Simulation summary

tetragonal LaAu5Ga2Sn (space group P4/mmm, tetragonal)
functional: AM05
density of states within about 0.4 eV of the Fermi level: 0.388 states/eV per atom

trigonal CaRh2O6 (space group P-31m, trigonal), neutral rhodium-site vacancy, calculated in a cell of 27 atoms
functional: DFT-PBEsol
remark: doubtful
density of states within about 0.4 eV of the Fermi level: 0.663 states/eV per atom
spin polarisation near the Fermi level: 8.52 %
net spin moment of the cell: 2.693 μB
largest spin moment on one atom: 0.607 μB

Hf2MnCo3 (space group P63/mmc), Nb substituting for Hf, 1 in 12
functional: DFT-r2SCAN
remark: not the ground state
density of states within about 0.4 eV of the Fermi level: 0.936 states/eV per atom
spin polarisation near the Fermi level: -23.38 %
net spin moment of the cell: 30.43 μB
largest spin moment on one atom: 2.930 μB

D019 MoCo3, copper substituting for molybdenum, doped with 16.7% copper
functional: PBEsol+SOC
density of states within about 0.4 eV of the Fermi level: 1.107 states/eV per atom
net spin moment of the cell: 9.714 μB
largest spin moment on one atom: 0.804 μB
largest orbital moment on one atom, in size: 0.032 μB

VWIr2 (space group P4/mmm)
functional: DFT-HSE06
density of states within about 0.4 eV of the Fermi level: 0.582 states/eV per atom

hexagonal La2PdCuGe2 (space group P-6m2, hexagonal)
functional: r2SCAN+SOC
density of states within about 0.4 eV of the Fermi level: 0.533 states/eV per atom

monoclinic Ag6Zn6Sn (space group C2/m, monoclinic), gallium substituting for zinc (site 1 of 2), on 1 of 12 sublattice sites
functional: DFT (LDA)
density of states within about 0.4 eV of the Fermi level: 0.250 states/eV per atom

orthorhombic MgCdGa7 (space group Imm2, orthorhombic)
functional: DFT-r2SCAN
density of states within about 0.4 eV of the Fermi level: 0.341 states/eV per atom
highest zone-centre vibration of the computed cell: 214.2 cm⁻¹
energy of mixing from MgCd8 and MgGa8 in the I4/mmm structure: 10.42 meV/atom

tetragonal BaZn2Bi2 (space group I4/mmm, tetragonal)
functional: optB88-vdW
density of states within about 0.4 eV of the Fermi level: 0.287 states/eV per atom

PtIn2 (space group Fm-3m), Sn substituting for Pt, 25% Sn
functional: DFT-PBEsol
density of states within about 0.4 eV of the Fermi level: 0.319 states/eV per atom

rhombohedral WCr7 (space group R-3m, rhombohedral), neutral hydrogen interstitial, calculated in a cell of 32 atoms
functional: DFT-r2SCAN
remark: doubtful
density of states within about 0.4 eV of the Fermi level: 0.256 states/eV per atom
net spin moment of the cell: 0.029 μB
largest spin moment on one atom: 2.024 μB

Sr3AuSn3 (space group P-1), neutral Au-on-Sn antisite (next to 2 Sn), 28-atom cell
functional: DFT-HSE06
density of states within about 0.4 eV of the Fermi level: 0.336 states/eV per atom

tetragonal V5Rh4Pd (space group P4/mmm, tetragonal), titanium substituting for vanadium (site 1 of 3), doped with 10% titanium
functional: DFT (LDA)
density of states within about 0.4 eV of the Fermi level: 1.128 states/eV per atom

Sn3Ge7Si2 (space group C2), neutral Sn vacancy (next to 3 Ge and 1 Sn), 36-atom cell
functional: DFT-PBEsol
density of states within about 0.4 eV of the Fermi level: 0.199 states/eV per atom

tetragonal YRhAl5 (space group P4/mmm, tetragonal), neutral aluminum-site vacancy (12-fold site), calculated in a cell of 56 atoms
functional: DFT-HSE06
density of states within about 0.4 eV of the Fermi level: 0.235 states/eV per atom

Hf6CuZn5 (space group C2/m), Au substituting for Zn (site 1 of 3), 1 in 10
functional: r2SCAN+SOC
density of states within about 0.4 eV of the Fermi level: 0.607 states/eV per atom

cubic FeAu2Zn (space group Fm-3m, cubic)
functional: DFT-PBEsol
density of states within about 0.4 eV of the Fermi level: 0.854 states/eV per atom
spin polarisation near the Fermi level: -66.70 %
largest spin moment on one atom: 2.880 μB
magnetocrystalline anisotropy (positive for an easy axis): 0.000 meV/atom
magnetocrystalline anisotropy per volume (positive for an easy axis): 0.000 MJ/m³
orbital moment of the most magnetic element: 0.037 μB

tetragonal CuCo2Te4 (space group I41/amd, tetragonal)
functional: DFT-r2SCAN
density of states within about 0.4 eV of the Fermi level: 0.343 states/eV per atom

monoclinic ordered Sn0.5Ge0.25Si0.25 (space group Cm, monoclinic), neutral tin-site vacancy (next to 3 Ge and 1 Sn), calculated in a cell of 24 atoms
functional: r2SCAN+SOC
density of states within about 0.4 eV of the Fermi level: 0.178 states/eV per atom

cubic Ti2Ni (space group Fd-3m, cubic)
functional: DFT-HSE06
density of states within about 0.4 eV of the Fermi level: 0.513 states/eV per atom

tetragonal RuRhNiAl3 (space group P4mm, tetragonal)
functional: DFT-PBEsol
density of states within about 0.4 eV of the Fermi level: 0.329 states/eV per atom

Ti4AgC3 (space group P63/mmc), Cu substituting for Ag, 25% Cu
functional: r2SCAN+SOC
density of states within about 0.4 eV of the Fermi level: 0.434 states/eV per atom

NiAgCu5 (space group I4mm)
functional: DFT-HSE06
density of states within about 0.4 eV of the Fermi level: 0.285 states/eV per atom

CaAl4 (space group I4/mmm)
functional: rVV10
density of states within about 0.4 eV of the Fermi level: 0.342 states/eV per atom

triclinic ordered PtSe0.5STe0.5 (space group P1, triclinic)
functional: BEEF-vdW
density of states within about 0.4 eV of the Fermi level: 0.252 states/eV per atom

TaCoRu (space group Imma)
functional: DFT-PBEsol
density of states within about 0.4 eV of the Fermi level: 1.301 states/eV per atom

trigonal YIrBi (space group P31m, trigonal), hafnium substituting for yttrium, on 1 of 9 sublattice sites
functional: vdW-DF3-opt1
density of states within about 0.4 eV of the Fermi level: 0.482 states/eV per atom

GdLa3O (space group Cmmm), Sc substituting for Gd, 1 in 6
functional: DFT-PBEsol
density of states within about 0.4 eV of the Fermi level: 1.184 states/eV per atom
spin polarisation near the Fermi level: -3.81 %
net spin moment of the cell: 7.253 μB
largest spin moment on one atom: 7.398 μB

Mo3Se3I (space group R-3), neutral Se-on-I antisite, 28-atom cell
functional: DFT-PBEsol
density of states within about 0.4 eV of the Fermi level: 0.643 states/eV per atom

hexagonal HfPdNiAl (space group P-6m2, hexagonal), neutral aluminum on the palladium site, calculated in a cell of 32 atoms
functional: v2-sregTM
density of states within about 0.4 eV of the Fermi level: 0.502 states/eV per atom

monoclinic La3YPt8 (space group Cm, monoclinic), barium substituting for lanthanum (next to 4 La and 12 Pt), on 1 of 9 sublattice sites
functional: r2SCAN+SOC
remark: doubtful: the average over energy may be far from the value at the Fermi level itself, and can even change the other way
density of states within about 0.4 eV of the Fermi level: 0.476 states/eV per atom

triclinic PtCu6 (space group P-1, triclinic)
functional: r2SCAN+rVV10
density of states within about 0.4 eV of the Fermi level: 0.326 states/eV per atom